Simulation summary

ordered Al4P2.5As0.5Bi (space group Pm)
functional: DFT (PBEsol)
calculated bandgap: 0.00 eV

YScSe2(11-20) slab (space group R3m), film 7.6 angstroms in thickness
functional: r²SCAN+SOC
calculated bandgap: 0.00 eV

Cu3Au-type Ni3Sn
functional: HISS
average DOS within approximately ±0.4 eV of the Fermi level: 0.430 states/eV per atom

TiNi3Si4 (space group Pm), neutral Ni antisite on the Ti site (NiTi), 32-site supercell, all Δμ = 0 relative to the elemental phases
functional: DFT (r2SCAN)
energy of formation: -0.17 eV

Rb2HgO2 (space group I4/mmm), F substituting for O, 1 in 18
functional: vdW-DF-C09
net magnetic moment of the simulation cell (spin only): 1 μ_B
maximum atom-resolved spin moment: 0.462 μ_B

ZrNiSi2 (space group Cmcm), substitutional Cu on the Ni site (CuNi), 1/8 substitution
functional: hybrid DFT (HSE06)
average DOS within approximately ±0.4 eV of the Fermi level: 0.211 states/eV per atom

L10 NiFe, substitutional In on the Fe site (InFe), 1/16 substitution
functional: DFT (r2SCAN)
a-axis lattice constant: 2.535 Å
lattice constant c: 3.549 Å
avg. dopant–NN distance (12 neighbors): 2.601 Å
volume change per atom: 2.171 %

PtPd3In4 (space group R3), neutral Pt-site vacancy (VPt), 32-site supercell, all Δμ = 0 relative to the elemental phases
functional: r²SCAN+SOC
energy of formation: 1.22 eV

ordered GaAs0.75Sb0.25 (space group I-42m), substitutional Pb on the Ga site (PbGa), 1/20 substitution
functional: TASK
calculated largest energy gap near the Fermi level: 0.683 eV
calculated electronic gap between occupied and empty levels: 0.000 eV
measured: GaAs0.75Sb0.25 (alloy, F-43m): band gap = 1.08 eV (film, 300 K, photoemission)

Ag3Al5 (space group P4mm), Pb substituting for Al (site 5 of 5), 1 in 20
functional: HSEsol
average DOS within approximately ±0.4 eV of the Fermi level: 0.282 states/eV per atom

SrMg5Te5Se (space group Cm)
functional: hybrid DFT (HSE06)
calculated bandgap: 1.60 eV

Ag3NO3Se (space group R3c), substitutional P on the Se site (PSe), 1/4 substitution
functional: r²SCAN+rVV10
remark: doubtful: it includes the strain energy of another functional's geometry
substitutional energy: -5.31 eV